Calculated properties

1. Ti (P63/mmc), Ru on Ti's site at the top of the slip by 1/3[-12-10] on (10-10): RPBE on r2SCAN geometries (remark: not checked against measurements; a lower structure may be missing) segregation energy at the site closest to the fault plane (negative = bound) -0.270 eV, ΔE_seg (most favorable site near the fault, negative = segregation favored) -0.536 eV
2. Sn in place of one Al atom 2.9 Å below the Al-terminated NiAl(100) surface: BEEF-vdW on rescaled rev-vdW-DF2 geometries (remark: the same calculation in rev-vdW-DF2 missed its lab check on pure metals) segregation energy E_seg with respect to the same type of site at a depth of 5.7 Å (negative if this site is favoured) -0.11 eV
3. Ru in place of one Al atom in the top plane of the Al/Ru-terminated RuAl(110) surface: BEEF-vdW on rescaled rev-vdW-DF2 geometries (remark: the same calculation in rev-vdW-DF2 missed its lab check on pure metals; reference state: magnetic, but relaxed without spin) segregation energy E_seg with respect to the same type of site at a depth of 4.2 Å (negative if this site is favoured) -0.10 eV
4. tantalum (Im-3m), Cr substituting for Ta at the (112) coherent twin boundary, after sliding sideways from the ideal structure: RPBE on r2SCAN geometries (remark: not checked against measurements; the reference site may not be converged; this method finds another magnetic state) segregation energy at the site closest to the fault plane (negative = bound) 0.066 eV